When the gas-phase dissociative ionization e⁻ + HfF(NMe2) → HfF + NMe2⁺ + 2 e⁻ is calculated with CCSD(T)//ωB97X-D3(BJ) (remark: not checked against measurements; a ground state's spin is unsure; the ion is taken intact, though it has a lower isomer), the thermochemical threshold energy at 0 K is 12.93 eV. We ran r2SCAN+rVV10 on an inhibitor layer of acetylacetone (enol) (bound by Hacac → C5H7O2* + ½ H2) on clean Co(0001) (cell footprint 1.47 nm²) (remark: this method missed its lab check on layers' densities and losses) and found that its saturation coverage (until sites run out or further molecules gain over 0.9 eV less than the first) is 2.7 molecules per nm². We ran DD-PBE0 on HSE06 geometries on a Ni interstitial (Ni_{i}) in monoclinic hafnium(IV) oxide (charge +1, spin 1/2, about Ci symmetry, nucleus: O with 1 Ni at 1.99 Å and 3 Hf at 2.11 to 2.16 Å, 1.99 Å from the atom with the most spin, mean of 2 alike) and found that its isotropic ¹⁷O hyperfine coupling a is -33.6 MHz, its axial ¹⁷O hyperfine coupling b (A∥ = a + 2b) is -7.31 MHz, its quadrupole coupling eQVzz/h of ¹⁷O is 2.10 MHz and its net spin on the atom (in its Voronoi cell) is 0.036 electrons. We ran DFT (LDA) on TiO2 in the rutile structure with Ga on 1 of the Ti sites and H on 1 of the interstitial sites in 8 formula units (lowest in energy of the configurations sampled, zero-stress P1 structure, undistorted rutile axes a ≤ b, monodomain at 0 K with strain held fixed) (remark: the same calculation in r2SCAN+rVV10 missed its lab check; undoped rutile TiO2 comes out much too soft) and found that its mean static permittivity is 114, its static permittivity along a is 95.7, its static permittivity along b is 116 and its static permittivity along c is 130. We ran DFT-r2SCAN on an Ir interstitial (Ir_{i}) in diamond cubic elemental silicon (total magnetization (μB): 0 for q = +1, 1 for q = 0) (remark: the spin is unsure; such barriers missed their lab check, and real ones can be far lower) and found that its Marcus capture barrier (electron capture at charge +1) is 1.32 eV, its classical capture barrier from the configuration-coordinate curves (hole capture at charge 0) is 0.00 eV and its Marcus capture barrier (hole capture at charge 0) is 0.00 eV. We ran ωB97X-D3(BJ) on the reactant complex of the gas-phase reaction Ru(chd)(CO)2 + cyclo[NHSiH2NHSiH2] → RuH(cyclo[NSiH2NHSiH2])(chd)(CO)2 (singlet; second reactant: a molecular model of a silazane ring of two Si; surface modeled: silicon nitride; chd: 1,3-cyclohexadiene) and found that its Ru-Si distance (additional bond between the two reactants) is 2.41 Å, its Ru-Si Mayer bond order (additional bond between the two reactants) is 0.67, its Ru-H distance (additional bond between the two reactants) is 1.65 Å, its Ru-H Mayer bond order (additional bond between the two reactants) is 0.54 and its total Hirshfeld charge on the first reactant's atoms is 0.16 e. When cleavage of fluorine from surface-bound SiH2F, with SiH2 and F both staying adsorbed, on C54-TiSi2(111) terminated by silicon is calculated with r2SCAN+rVV10//rev-vdW-DF2 (remark: not checked against measurements), the reaction energy (each species adsorbed separately) is 0.12 eV. When the gas-phase dissociative ionization e⁻ + Rh(OMe) → Rh⁺ + OCH3 + 2 e⁻ is calculated with r2SCAN-D4//ωB97X-D3(BJ) (remark: not checked against measurements; an atom's spin-orbit lowering may be too small), the thermochemical threshold energy at 0 K is 10.22 eV. When the vacancy–B complex (V_{N}–B_{Si}) in β-trisilicon tetranitride [P63/m, #176] (charge 0, Cs symmetry, atom: the defect's B, with 3 N as neighbours) is calculated with DFT-r2SCAN, the single-atom (Einstein) wavenumber (stiffest axis, with all other atoms held) is 969 cm-1, the single-atom (Einstein) wavenumber (middle axis, with all other atoms held) is 909 cm-1 and the single-atom (Einstein) wavenumber (softest axis, with all other atoms held) is 590 cm-1. We ran HSE06 on r2SCAN geometries on an O atom (bonded to 1 In, 1 Ga and 1 Zn at 1.80 to 2.10 Å) in a-InGaZnO4 at a low density of 5.24 g/cm³ (defect-free, melt-quenched sample 2) (remark: such values missed their lab check; a learned potential made the glass) and found that its quadrupole coupling C_Q of ¹⁷O is 4.95 MHz. We ran DFT-HSE06 on monoclinic HfO2, space group P21/c, with C substituted on 6.25% of the cation sublattice (unstressed, disorder represented by a single Hf30C2O64 quasirandom cell) and found that its mean static permittivity (at fixed strain) is 16.0, its lowest principal static permittivity (at fixed strain) is 14.2, its middle principal static permittivity (at fixed strain) is 16.6 and its highest principal static permittivity (at fixed strain) is 17.2. When gaseous Mo(CO)4(NH3) (name: amminetetracarbonylmolybdenum) is calculated with ωB97M-V//ωB97X-D3(BJ), the change in the cation's energy on relaxing from the neutral's geometry is -0.34 eV and the change in the anion's energy on relaxing from the neutral's geometry is -0.12 eV.